- Mo self-diffusion along the Σ3 (111)[1-10] symmetric tilt grain boundary in bcc Mo: r2SCAN meta-GGA (remark: this method missed its lab check) v_Mo migration energy, [1-10] direction 0.81 eV, v_Mo migration energy, [11-2] direction 0.84 eV, molybdenum self-interstitial migration barrier, [1-10] direction 1.25 eV, molybdenum self-interstitial migration barrier, [11-2] direction 1.25 eV